DFT (PBEsol) run on CoAgNi (P3m1), -0.75% uniaxial strain along [0001] (remark: doubtful) finished: electronic density of states near the Fermi level (within about 0.4 eV) = 1.081 states/eV per atom, largest local spin magnetic moment μ_spin = 1.819 μB, strain-induced change in total energy = 0.605 meV/atom, uniaxial stress σ (positive in tension) = -1.783 GPa
DFT (PBEsol) run on GaV4O8 (F-43m) finished: electronic density of states near the Fermi level (within about 0.4 eV) = 0.579 states/eV per atom
WC run on Nb2HfSr3O9 (Cmmm), P = 2 GPa finished: electronic density of states near the Fermi level (within about 0.4 eV) = 0.176 states/eV per atom
DFT (PBEsol) run on NiHfSi4 (P2/c), P = 3 GPa finished: electronic density of states near the Fermi level (within about 0.4 eV) = 0.314 states/eV per atom
MS2 run on Ge8Si7C (Cm) finished: electronic density of states near the Fermi level (within about 0.4 eV) = 0.047 states/eV per atom
DFT (PBEsol) run on Zr3Ti4N7 (C2/m) finished: electronic density of states near the Fermi level (within about 0.4 eV) = 0.400 states/eV per atom, modulus of rigidity (Hill average) = 170.1 GPa, Hill-averaged Young's modulus = 422.8 GPa
optB86b-vdW run on NbMo3S6Se2 (Pm) (remark: doubtful) finished: electronic density of states near the Fermi level (within about 0.4 eV) = 0.263 states/eV per atom
SCAN run on VTi3Si8 (C222) finished: electronic density of states near the Fermi level (within about 0.4 eV) = 0.294 states/eV per atom
DFT (PBEsol) run on TiV2NbO8 (Cmmm), -1.2% biaxial strain in the (100) plane finished: electronic density of states near the Fermi level (within about 0.4 eV) = 0.438 states/eV per atom, degree of spin polarisation around EF = 78.97 %, largest local spin magnetic moment μ_spin = 0.985 μB, strain-induced change in total energy = 5.433 meV/atom, mean biaxial stress (tension positive) = -7.217 GPa
vdW-DF-cx run on Ga2Fe9Ge (I4/mmm) finished: electronic density of states near the Fermi level (within about 0.4 eV) = 0.950 states/eV per atom, degree of spin polarisation around EF = -32.36 %, largest local spin magnetic moment μ_spin = 2.446 μB
DFT (PBEsol) run on ZnTe (Cmcm), constrained to the FeTe lattice finished: electronic density of states near the Fermi level (within about 0.4 eV) = 0.226 states/eV per atom
r2SCAN meta-GGA run on Zr2WMo3N6 (P3m1), -2% biaxial strain in the (11-20) plane finished: electronic density of states near the Fermi level (within about 0.4 eV) = 0.368 states/eV per atom, strain-induced change in total energy = 18.77 meV/atom, mean biaxial stress (tension positive) = -14.01 GPa
r2SCAN meta-GGA run on Pb3C2Ge (Cm) finished: electronic density of states near the Fermi level (within about 0.4 eV) = 0.242 states/eV per atom
DFT (PBE) run on MgFeO2 (Pmmm), -0.5% biaxial strain in the (001) plane (remark: doubtful) finished: electronic density of states near the Fermi level (within about 0.4 eV) = 0.649 states/eV per atom
DFT (PBEsol) run on TaVO4 (I4_1md), (001) in-plane biaxial strain of +1% finished: electronic density of states near the Fermi level (within about 0.4 eV) = 0.352 states/eV per atom, degree of spin polarisation around EF = 91.51 %, largest local spin magnetic moment μ_spin = 1.730 μB, strain-induced change in total energy = 2.486 meV/atom, mean biaxial stress (tension positive) = 3.977 GPa
RPBE run on Ni9Fe2Mn (P4/mmm), (001) in-plane biaxial strain of +0.75% finished: electronic density of states near the Fermi level (within about 0.4 eV) = 0.755 states/eV per atom, degree of spin polarisation around EF = -38.75 %, largest local spin magnetic moment μ_spin = 3.192 μB
DFT (PBE) run on Al2AgCo (P4/mmm), FM finished: electronic density of states near the Fermi level (within about 0.4 eV) = 0.362 states/eV per atom, degree of spin polarisation around EF = 5.22 %, largest local spin magnetic moment μ_spin = 0.543 μB
r2SCAN meta-GGA run on Nb3Ta3C2P4 (P-3m1), constrained to the Ta3Nb3C2As4 lattice finished: electronic density of states near the Fermi level (within about 0.4 eV) = 0.726 states/eV per atom
PW91 run on Mo3Si5C8 (P3m1), (10-10) in-plane biaxial strain of +2% finished: electronic density of states near the Fermi level (within about 0.4 eV) = 0.405 states/eV per atom
DFT (PBEsol) run on TaTiC2 (Imma) finished: electronic density of states near the Fermi level (within about 0.4 eV) = 0.290 states/eV per atom, ΔE relative to the R-3m configuration = -3.522 meV/atom
DFT-LDA run on Sn3C2Ge (P3m1) finished: electronic density of states near the Fermi level (within about 0.4 eV) = 0.199 states/eV per atom
r2SCAN meta-GGA run on TiKH3 (Pm-3m), constrained to the KVH3 lattice (remark: doubtful) finished: electronic density of states near the Fermi level (within about 0.4 eV) = 0.703 states/eV per atom
DFT-LDA run on Sn2ReMoS8 (P3m1) finished: electronic density of states near the Fermi level (within about 0.4 eV) = 0.243 states/eV per atom
DFT-LDA run on Ni4GeSi (C2/m) finished: electronic density of states near the Fermi level (within about 0.4 eV) = 0.546 states/eV per atom
vdW-DF-C09 run on W2Ti2Se7Te (P3m1) finished: electronic density of states near the Fermi level (within about 0.4 eV) = 0.319 states/eV per atom
DFT (PBE) run on NaCa2Sb3O10 (P4/mmm) (remark: doubtful) finished: electronic density of states near the Fermi level (within about 0.4 eV) = 0.044 states/eV per atom
SCAN run on monoclinic Nb6C5 (C2/m) finished: electronic density of states near the Fermi level (within about 0.4 eV) = 0.329 states/eV per atom
WC run on PdPt (Imma) (remark: doubtful) finished: electronic density of states near the Fermi level (within about 0.4 eV) = 1.582 states/eV per atom
DFT (PBE) run on NbZrHf2Se8 (P-4m2) (remark: doubtful) finished: electronic density of states near the Fermi level (within about 0.4 eV) = 0.363 states/eV per atom
rVV10 run on TiCo2 (P63/mmc) finished: electronic density of states near the Fermi level (within about 0.4 eV) = 1.394 states/eV per atom, degree of spin polarisation around EF = -9.08 %, largest local spin magnetic moment μ_spin = 0.529 μB
r2SCAN meta-GGA run on ZrNb3O8 (Cmmm), +3.6% biaxial strain parallel to (010), zero out-of-plane strain (remark: doubtful: the average over energy may be far from the value at the Fermi level itself, and can even change the other way) finished: electronic density of states near the Fermi level (within about 0.4 eV) = 0.863 states/eV per atom
rVV10 run on SnI2 (C2/m), on the lattice of CoI2 (remark: doubtful) finished: electronic density of states near the Fermi level (within about 0.4 eV) = 0.042 states/eV per atom